First-principles data

PBEsol run on SiC: 4H-SiC with 2 N added and 3 C removed, in charge state +2, structure f37902 finished: energy relative to the starting structure = -0.17 eV
PBEsol run on Si: the Si(001) surface with 1 Cl and 2 Ge added, structure a90a2f finished: energy relative to the starting structure = -1.09 eV
r2SCAN meta-GGA run on HfO2: the (−111) surface of monoclinic HfO2 with 4 H added and 1 O removed, structure 858d87 finished: energy relative to the starting structure = -0.81 eV
r2SCAN meta-GGA run on GaN: the GaN(10−10) surface with 1 Ga and 4 H added, structure c60c56 finished: energy relative to the starting structure = -2.52 eV